compound  space group  case  method  result  experiment
Y$_{2}$GeTe$_{4}$  No. 5  -  r2SCAN+rVV10  theoretical density 5.55 g/cm3; energy relative to the most stable decomposition products 43 meV/atom; atomisation energy per atom 4.43 eV per atom  -
thorium carbide ThC  No. 63  -  r2SCAN  theoretical density 10.34 g/cm3; energy relative to the most stable decomposition products 198 meV/atom; atomisation energy per atom 6.99 eV per atom; electronic DOS g(E$_{F}$) 0.24 per eV per atom  ThC (Fm-3m): density 10.64 g/cm³ (X-ray density), cohesive energy 1435 kJ/mol (heats of formation)
magnesium tantalum antimonide Mg$_{2}$Ta$_{13}$Sb$_{20}$  No. 12  spin-paired calculation  r2SCAN+rVV10  theoretical density 10.44 g/cm3; atomisation energy per atom 4.95 eV per atom; electronic DOS g(E$_{F}$) 0.253 per eV per atom  -
platinum molybdenum telluride PtMoTe$_{4}$  No. 2  -  r2SCAN+rVV10  theoretical density 8.57 g/cm3; atomisation energy per atom 4.02 eV per atom; electronic DOS g(E$_{F}$) 0.204 per eV per atom  -
chromium osmium carbide Cr$_{2}$OsC  No. 166  spin-paired calculation  r2SCAN  theoretical density 11.90 g/cm3; atomisation energy per atom 5.59 eV per atom; electronic DOS g(E$_{F}$) 0.574 per eV per atom  -
lanthanum magnesium telluride La$_{2}$Mg$_{2}$Te$_{5}$  No. 36  -  r2SCAN+rVV10  theoretical density 5.79 g/cm3; energy relative to the most stable decomposition products 43 meV/atom; atomisation energy per atom 4.20 eV per atom  -
beryllium fluoride BeF$_{2}$  No. 57  -  rev-vdW-DF2  theoretical density 2.43 g/cm3  BeF2 (amorphous): density 1.98 g/cm³
copper tin arsenide CuSn$_{3}$As$_{5}$  No. 194  -  r2SCAN+rVV10  theoretical density 5.81 g/cm3; energy relative to the most stable decomposition products 205 meV/atom; atomisation energy per atom 3.20 eV per atom; electronic DOS g(E$_{F}$) 0.46 per eV per atom  -
manganese aluminum silicide Mn$_{5}$Al$_{2}$Si$_{3}$  No. 65  -  r2SCAN  theoretical density 5.43 g/cm3; energy relative to the most stable decomposition products 62 meV/atom; atomisation energy per atom 4.02 eV per atom; electronic DOS g(E$_{F}$) 0.53 per eV per atom  -
gold scandium oxide AuScO  No. 55  -  r2SCAN+rVV10  theoretical density 9.62 g/cm3; energy relative to the most stable decomposition products 94 meV/atom; atomisation energy per atom 6.01 eV per atom; electronic DOS g(E$_{F}$) 0.15 per eV per atom  -
WNa$_{4}$Se$_{4}$S  No. 2  spin-paired calculation  r2SCAN  theoretical density 3.74 g/cm3; atomisation energy per atom 3.47 eV per atom  -
actinium iron nickel germanide Ac$_{4}$Fe$_{4}$NiGe$_{7}$  No. 8  -  r2SCAN  theoretical density 8.25 g/cm3; energy relative to the most stable decomposition products 71 meV/atom; atomisation energy per atom 4.54 eV per atom; electronic DOS g(E$_{F}$) 0.43 per eV per atom  -
ScHfC$_{2}$N$_{5}$  No. 12  -  r2SCAN+rVV10  theoretical density 4.48 g/cm3; energy relative to the most stable decomposition products 7 meV/atom; atomisation energy per atom 6.65 eV per atom  -
vanadium silicide V$_{5}$Si$_{3}$  No. 140  -  r2SCAN  theoretical density 5.41 g/cm3; energy relative to the most stable decomposition products 35 meV/atom; atomisation energy per atom 5.26 eV per atom; electronic DOS g(E$_{F}$) 0.51 per eV per atom  density 5.33 g/cm³ (tetragonal, W5Si3 type, high-temperature phase)
ZnHfRuO6  Pbcn  -  r2SCAN+rVV10  theoretical density 7.36 g/cm3; energy relative to the most stable decomposition products 122 meV/atom; atomisation energy per atom 5.55 eV per atom; electronic DOS g(E$_{F}$) 0.28 per eV per atom  -
Mg$_{4}$In$_{2}$O$_{8}$  No. 2  -  r2SCAN  theoretical density 4.64 g/cm3; energy relative to the most stable decomposition products 163 meV/atom; atomisation energy per atom 4.65 eV per atom  -
LiK$_{3}$Ge$_{2}$Si$_{2}$  No. 62  -  r2SCAN  theoretical density 2.35 g/cm3; energy relative to the most stable decomposition products 10 meV/atom; atomisation energy per atom 2.90 eV per atom  -
AlYB$_{2}$O$_{6}$  No. 19  -  r2SCAN+U  theoretical density 4.30 g/cm3  -
CaRu2O6  Pnma  -  r2SCAN  theoretical density 5.38 g/cm3; energy relative to the most stable decomposition products -45 meV/atom; atomisation energy per atom 5.18 eV per atom  -
Ni$_{2}$SeS  No. 51  -  r2SCAN+rVV10  theoretical density 6.37 g/cm3; energy relative to the most stable decomposition products 8 meV/atom; atomisation energy per atom 4.32 eV per atom  -
NiCF6  P21  no spin  r2SCAN+rVV10  theoretical density 3.60 g/cm3; atomisation energy per atom 3.84 eV per atom; electronic DOS g(E$_{F}$) 0.452 per eV per atom  -
rubidium molybdenum sulfide Rb$_{4}$MoS$_{5}$  No. 4  -  r2SCAN  theoretical density 2.76 g/cm3; energy relative to the most stable decomposition products 52 meV/atom; atomisation energy per atom 3.46 eV per atom  -
Sc2SnGe  P21/m  -  r2SCAN  theoretical density 5.45 g/cm3; energy relative to the most stable decomposition products 40 meV/atom; atomisation energy per atom 4.55 eV per atom; electronic DOS g(E$_{F}$) 0.48 per eV per atom  -
titanium technetium oxide TiTcO$_{4}$  No. 1  -  r2SCAN+U  theoretical density 5.90 g/cm3; energy relative to the most stable decomposition products 145 meV/atom  -
Ti$_{2}$ScC$_{2}$N  No. 156  -  r2SCAN  theoretical density 4.68 g/cm3; atomisation energy per atom 6.84 eV per atom; electronic DOS g(E$_{F}$) 0.118 per eV per atom  -
gallium aluminum oxide GaAl$_{3}$O$_{6}$  No. 33  -  r2SCAN  theoretical density 4.45 g/cm3; energy relative to the most stable decomposition products 20 meV/atom; atomisation energy per atom 6.05 eV per atom  -
MnRh  Pm-3m  -  r2SCAN+rVV10  theoretical density 9.57 g/cm3; energy relative to the most stable decomposition products -90 meV/atom; atomisation energy per atom 5.04 eV per atom; electronic DOS g(E$_{F}$) 0.74 per eV per atom  -
VCrCoCaSe$_{6}$  No. 13  -  r2SCAN  theoretical density 4.99 g/cm3; energy relative to the most stable decomposition products 54 meV/atom; atomisation energy per atom 3.99 eV per atom  -
copper mercury ruthenium selenide Cu$_{2}$HgRuSe$_{4}$  No. 4  -  r2SCAN+rVV10  theoretical density 7.85 g/cm3; energy relative to the most stable decomposition products 57 meV/atom; atomisation energy per atom 3.58 eV per atom; electronic DOS g(E$_{F}$) 0.09 per eV per atom  -
strontium lanthanum arsenide Sr$_{3}$La$_{2}$As$_{4}$  No. 63  -  r2SCAN  theoretical density 4.79 g/cm3; energy relative to the most stable decomposition products 140 meV/atom; atomisation energy per atom 4.18 eV per atom; electronic DOS g(E$_{F}$) 0.07 per eV per atom  -
barium aluminum germanide BaAl$_{2}$Ge  No. 12  -  r2SCAN  theoretical density 4.31 g/cm3; energy relative to the most stable decomposition products 49 meV/atom; atomisation energy per atom 3.68 eV per atom; electronic DOS g(E$_{F}$) 0.43 per eV per atom  -
barium platinum iodide BaPtI$_{4}$  No. 140  -  r2SCAN  theoretical density 5.71 g/cm3; energy relative to the most stable decomposition products 100 meV/atom; atomisation energy per atom 3.17 eV per atom  -